When the surface reaction CH₂CNCH₂_ads → CH₂NCCH_ads + H_ads on NiSi(111), Ni/Si termination is calculated with harmonic transition-state theory on RPBE//rev-vdW-DF2, the log₁₀(k_−1/s⁻¹), reverse step, per site with θ = 1 for each reacting adsorbate, T = 300 °C is 3.5.

We ran r²SCAN+rVV10 on the reaction Mg* + F* + SiI4(g) → MgI* + SiFI3(g) at a top Mg atom (originally bonded to 5 F) on (110) MgF₂ (in-plane supercell area: 1.58 nm2) (remark: not checked against measurements) and found that its reaction energy for uptake of the ligand is -0.02 eV.

When a Zn atom (bonded to 5 O; to 6 O without the defect; 2.04 Å from the defect) at an O vacancy (charge 0; the missing O was bonded to 1 Ga and 3 Zn; nearest metals Zn at 1.4 Å, Ga at 1.6 Å, Zn at 2.0 Å, Zn at 2.0 Å and Ga at 3.1 Å) in a-InGaZnO (In:Ga:Zn = 1:3:2) is calculated with HSE06 on r²SCAN geometries (remark: such values missed their lab check; a learned potential made the glass; the sign means little, as η is near 1), the QCC C_Q for Zn-67 is -12.7 MHz.

We ran binary-encounter-Bethe (BEB) theory on Hartree-Fock orbitals with an ωB97M-V threshold on gaseous chd (name: 1,3-cyclohexadiene) and found that its maximum of the total ionization cross section σ_ion(E) for electron collisions is 13.9 Å².

When the gas-phase dissociative ionization e⁻ + RuI2(CO) → RuI(CO)⁺ + I + 2 e⁻ is calculated with ωB97M-V//ωB97X-D3(BJ) (remark: not checked against measurements; includes a large, rough spin-orbit shift), the 0 K thermochemical threshold energy is 10.38 eV.

We ran rev-vdW-DF2 on an Ab Bc-stacked BN bilayer at 0° twist (stacking read from the bottom up, capitals denote anions, electrostatically doped in a symmetric double-gate geometry, carrier temperature 300 K, ions clamped) (remark: not checked against measurements) and found that its layer-resolved hole fraction (layer 1 from the bottom, nh = 3×10¹³ cm⁻²) is 0.66, its layer-resolved hole fraction (layer 2 from the bottom, nh = 3×10¹³ cm⁻²) is 0.34, its layer-resolved hole fraction (layer 1 from the bottom, nh = 1×10¹³ cm⁻²) is 0.80, its layer-resolved hole fraction (layer 2 from the bottom, nh = 1×10¹³ cm⁻²) is 0.20, its layer-resolved hole fraction (layer 1 from the bottom, nh = 0.3×10¹³ cm⁻²) is 0.87 and its layer-resolved hole fraction (layer 2 from the bottom, nh = 0.3×10¹³ cm⁻²) is 0.13.

We ran PBE0-D3(BJ)//ωB97X-D3(BJ) on the gas-phase dissociative ionization e⁻ + AuMe3(PMe3) → AuMe3 + PMe3⁺ + 2 e⁻ (remark: not checked against measurements) and found that its 0 K thermochemical threshold energy is 9.48 eV.

When SiH₃(NiPr₂) on TiN(111) with the next N layer replaced by a full layer of O (not dissociated, surface concentration 1.08E14 cm-2) is calculated with rev-vdW-DF2 (remark: an idealized termination; at best metastable, as a reacted form is lower in r2SCAN+rVV10; a bond of the surface opens), the shortest N_ads–Ti_surf bond distance is 2.17 angstrom.